First-principles data

C<sub>10</sub>H<sub>4</sub>N<sub>2</sub>S<sub>2</sub> (space group P-1, No. 2), +0.5% biaxial strain in the (010) plane by r2SCAN+D3(BJ) (remark: doubtful) => mean electron effective mass 2.12 electron masses
CsMg3ZnBiAs2 (space group Pmm2) by DFT-PBEsol => mean electron effective mass 0.33 electron masses
Li6PO5I (space group F-43m), +3% biaxial strain in the (001) plane, other dimensions held by DFT (LDA) => mean electron effective mass 0.52 electron masses
C<sub>18</sub>H<sub>12</sub>Br<sub>4</sub> (space group P-1, No. 2), +1.2% biaxial strain in the (001) plane by r2SCAN+D3(BJ) (remark: doubtful) => mean electron effective mass 0.72 electron masses
LaLuAl<sub>2</sub>O<sub>6</sub> (lanthanum lutetium aluminum oxide) (space group P4/mmm, No. 123), at 12 GPa by vdW-DF2 => mean electron effective mass 0.62 electron masses
α-CaF<sub>2</sub>, +1% uniaxial strain along [111] by TASK => mean electron effective mass 2.22 electron masses
Ba<sub>4</sub>SbAsBr<sub>2</sub> (space group I-4m2, No. 119) by DFT-r2SCAN => mean electron effective mass 0.38 electron masses
C<sub>8</sub>H<sub>6</sub>N<sub>2</sub>O<sub>2</sub>S<sub>4</sub> (space group P-1, No. 2), at 1.5 GPa by rVV10 => mean electron effective mass 0.77 electron masses